Computed values

With r2SCAN on HSE06 geometries, we obtain for Sc on Hf's site next to a vacancy of O in HfO2 [Pca21] (charge +2, spin 1/2, on the O site with 3 Hf at a mean 2.10 Å, about C1 symmetry, nucleus: O with 2 Hf at 2.06 to 2.18 Å and 1 Sc at 2.09 Å, 2.73 Å from the atom with the most spin) (remark: the electron may be partly the host's own; the sign means little, as η is near 1) a ¹⁷O nuclear quadrupole coupling e²Qq/h of -1.06 MHz.